Calculations on an O atom (bonded to 1 In, 1 Ga and 1 Zn at 1.82 to 2.10 Å) in amorphous oxide with a metal composition of In:Ga:Zn = 1:2:1 (non-defective cell, melt-quench realization 3) with r2SCAN with semicore states (remark: such values missed their lab check; a learned potential made the glass) yield a ¹⁷O NMR quadrupolar coupling parameter C_Q of 4.58 MHz.